First-principles data

formula; case; method; remark; initial-state O 1s binding-energy shift (relative to its element's mean in the defect-free film) [eV]; initial-state O 1s binding-energy shift (relative to the same atom without the defect) [eV]
amorphous InGaZnO4; "O atom (bonded to 3 In and 1 Zn; 3.10 Å from the defect) at interstitial H (charge -1; as a hydroxyl; nearest metals Ga at 2.7 Å, In at 2.8 Å, In at 2.8 Å, Zn at 2.9 Å and In at 2.9 Å)"; r2SCAN; "not checked against measurements; a learned potential made the glass; it may ionize in a larger cell; metals trap two of the electrons, and in HSE06 such forms are almost never as stable as charge +1; without the cell's charged background, about 0.2 eV higher per unit of positive charge; with the core hole its sign may differ"; 0.04; 0.12